{"compound": "tetragonal antiperovskite Li2HOCl", "system": "neutral H vacancy (V(H)), 40-atom cell, chemical potentials of the pure elements", "method": "vdW-DF2", "remark": "doubtful: it includes the strain energy of another functional's geometry", "formation energy [eV]": 2.3}
{"compound": "MgCdZnO3", "space_group": "P63mc", "system": "neutral Zn interstitial, 48-atom cell", "method": "SCAN+rVV10", "remark": "doubtful", "net spin moment of the cell [μB]": 0.186, "largest spin moment on one atom [μB]": 0.009}
{"compound": "ScHfPt", "space_group": "Pnma, #62", "system": "Fe dopant on a Pt site (Fe(Pt)), sublattice concentration 1/8", "method": "MACE-MPA-0 (machine-learned potential)", "substitution energy [eV]": 2.3}
{"compound": "Hf3Zr2C2N3", "space_group": "C2/m, #12", "system": "Ti dopant on a Hf site (Ti(Hf)) (next to 3 C and 3 N), sublattice concentration 1/9", "method": "DFT (PBEsol)", "density of states within about 0.4 eV of the Fermi level [states/eV per atom]": 0.234}